First-principles data

Crystal, Space group, Functional, Result
Pt4Rh3V2, No. 12, DFT-r2SCAN, mean Bader charge (V) 1.37 e; mean Bader charge (Rh) -0.16 e; mean Bader charge (Pt) -0.56 e
AgGaGeS4, I-4, DFT-r2SCAN, mean Bader charge (Ag) 0.45 e; mean Bader charge (Ga) 1.32 e; mean Bader charge (Ge) 1.43 e; mean Bader charge (S) -0.80 e
CuLa3Ni8, No. 160, DFT-r2SCAN, mean Bader charge (La) 1.20 e; mean Bader charge (Ni) -0.43 e; mean Bader charge (Cu) -0.16 e
CdCl2O2PbSr, No. 8, DFT-r2SCAN, mean Bader charge (Sr) 1.63 e; mean Bader charge (Pb) 1.30 e; mean Bader charge (Cd) 1.20 e; mean Bader charge (O) -1.28 e; mean Bader charge (Cl) -0.79 e
Rb2K4Co2O5, P42/mnm, r2SCAN+U, mean Bader charge (Rb) 0.80 e; mean Bader charge (K) 0.80 e; mean Bader charge (Co) 1.02 e; mean Bader charge (O) -1.37 e
Ba2PtSn, P21/m, DFT-r2SCAN, mean Bader charge (Ba) 1.19 e; mean Bader charge (Pt) -1.47 e; mean Bader charge (Sn) -0.91 e
Lu2S3 (lutetium(III) sulfide), No. 167, DFT-r2SCAN, mean Bader charge (Lu) 2.02 e; mean Bader charge (S) -1.35 e
BaInSr, No. 62, DFT-r2SCAN, mean Bader charge (Ba) 0.97 e; mean Bader charge (Sr) 1.17 e; mean Bader charge (In) -2.14 e
As2BaSi2, No. 105, r2SCAN+rVV10, mean Bader charge (Ba) 1.37 e; mean Bader charge (Si) 0.63 e; mean Bader charge (As) -1.31 e
CuNi3Se6, No. 146, DFT-r2SCAN, mean Bader charge (Cu) 0.53 e; mean Bader charge (Ni) 0.49 e; mean Bader charge (Se) -0.34 e
Rb3YAs2S8, P21, r2SCAN+rVV10, mean Bader charge (Rb) 0.84 e; mean Bader charge (Y) 2.05 e; mean Bader charge (As) 1.19 e; mean Bader charge (S) -0.87 e
BaPt3In4, R-3m, DFT-r2SCAN, mean Bader charge (Ba) 1.31 e; mean Bader charge (Pt) -1.30 e; mean Bader charge (In) 0.65 e
TiIrBi, F-43m, DFT-r2SCAN, mean Bader charge (Ti) 1.48 e; mean Bader charge (Ir) -1.63 e; mean Bader charge (Bi) 0.15 e
Ni2RhRu, No. 119, DFT-r2SCAN, mean Bader charge (Ni) 0.08 e; mean Bader charge (Ru) 0.06 e; mean Bader charge (Rh) -0.23 e
Ca3CuZn, No. 12, DFT-r2SCAN, mean Bader charge (Ca) 1.22 e; mean Bader charge (Cu) -1.88 e; mean Bader charge (Zn) -1.78 e
Ba2GaO6Sb, No. 225, DFT-r2SCAN, mean Bader charge (Ba) 1.58 e; mean Bader charge (Ga) 2.04 e; mean Bader charge (Sb) 3.02 e; mean Bader charge (O) -1.37 e
KLi2Cu2As2, R-3m, DFT-r2SCAN, mean Bader charge (K) 0.77 e; mean Bader charge (Li) 0.86 e; mean Bader charge (Cu) -0.06 e; mean Bader charge (As) -1.19 e
KZrF5·H2O, No. 14, DFT-r2SCAN, mean Bader charge (K) 0.91 e; mean Bader charge (Zr) 2.87 e; mean Bader charge (O) -1.26 e; mean Bader charge (H) 0.65 e; mean Bader charge (F) -0.77 e
BaO18W6, No. 183, r2SCAN+U, mean Bader charge (Ba) 1.77 e; mean Bader charge (W) 3.18 e; mean Bader charge (O) -1.16 e
Br6K3NaTl2, No. 12, r2SCAN+rVV10, mean Bader charge (K) 0.84 e; mean Bader charge (Na) 0.89 e; mean Bader charge (Tl) 0.66 e; mean Bader charge (Br) -0.79 e
YZr5, Amm2, DFT-r2SCAN, mean Bader charge (Y) 1.00 e; mean Bader charge (Zr) -0.20 e
N6Sc3Ti2Zr, No. 12, DFT-r2SCAN, mean Bader charge (Sc) 1.79 e; mean Bader charge (Zr) 2.15 e; mean Bader charge (Ti) 1.88 e; mean Bader charge (N) -1.88 e
GeNi5, No. 65, DFT-r2SCAN, mean Bader charge (Ni) -0.04 e; mean Bader charge (Ge) 0.20 e
I4InTlZn, No. 11, r2SCAN+rVV10, mean Bader charge (Tl) 0.62 e; mean Bader charge (Zn) 0.79 e; mean Bader charge (In) 0.68 e; mean Bader charge (I) -0.52 e